Calculated properties

With r²SCAN, we obtain for Cl on O's site next to a vacancy of O in monoclinic ZrO2 [P21/c] (charge -1, on the O site with 3 Zr at 2.05 to 2.16 Å) (remark: such values missed their lab check) an O 1s binding energy shift from the defect-free crystal in the initial-state approximation, for one atom 3.4 Å from the defect centre (lower value of 2 site types at this distance) of -0.23 eV, an initial-state O 1s core-level binding energy shift relative to the pristine crystal for an atom 3.4 Å from the defect center (higher value of 2 inequivalent site types at that distance) of 0.01 eV, an initial-state ΔBE(O 1s) vs. defect-free crystal (single atom at r = 3.6 Å from defect center) of 0.07 eV, an initial-state ΔBE(O 1s) vs. defect-free crystal (single atom at r = 3.8 Å from defect center) of -0.07 eV and an initial-state ΔBE(O 1s) vs. defect-free crystal (single atom at r = 5.6 Å from defect center) of -0.28 eV.
With r²SCAN, we obtain for the calcium–niobium complex (Ca_Hf–Nb_Hf) in m-HfO2 (charge state -1) (remark: such values missed their lab check) an O 1s binding energy shift from the defect-free crystal in the initial-state approximation, for one atom 3.2 Å from the defect centre (lower value of 2 site types at this distance) of -0.57 eV, an initial-state O 1s core-level binding energy shift relative to the pristine crystal for an atom 3.2 Å from the defect center (higher value of 2 inequivalent site types at that distance) of -0.25 eV, an initial-state ΔBE(O 1s) vs. defect-free crystal (single atom at r = 3.4 Å from defect center) of -0.02 eV, an initial-state ΔBE(O 1s) vs. defect-free crystal (single atom at r = 3.5 Å from defect center) of -0.65 eV, an initial-state ΔBE(O 1s) vs. defect-free crystal (single atom at r = 3.8 Å from defect center) of 0.06 eV and an initial-state ΔBE(O 1s) vs. defect-free crystal (single atom at r = 3.9 Å from defect center) of -0.64 eV.
With r²SCAN, we obtain for Sc on Hf's site next to a vacancy of O in HfZrO4 [Pc] (polar orthorhombic phase, Hf and Zr in alternate (001) planes, charge +1, on the O site with 2 Hf at 2.04 to 2.13 Å and 1 Zr at 2.17 Å) (remark: such values missed their lab check) an initial-state ΔBE(O 1s) vs. defect-free crystal (single atom at r = 2.0 Å from defect center) of 0.25 eV, an initial-state ΔBE(O 1s) vs. defect-free crystal (single atom at r = 2.2 Å from defect center) of 0.06 eV, an initial-state ΔBE(O 1s) vs. defect-free crystal (single atom at r = 2.3 Å from defect center) of -0.03 eV, an initial-state ΔBE(O 1s) vs. defect-free crystal (single atom at r = 2.6 Å from defect center) of -0.04 eV, an initial-state ΔBE(O 1s) vs. defect-free crystal (single atom at r = 2.7 Å from defect center) of 0.37 eV and an initial-state ΔBE(O 1s) vs. defect-free crystal (single atom at r = 2.8 Å from defect center) of -0.06 eV.